First-principles data

According to HSE06 hybrid DFT, a substitutional Rh impurity at the Ge site (RhGe) in tetragonal GeO2 (+1 charge state, total spin 1, close to D2h) has a net spin on all the Ge atoms of -0.01 electrons, a net spin on all the O atoms of 0.93 electrons and a net spin on all the Rh atoms of 1.09 electrons.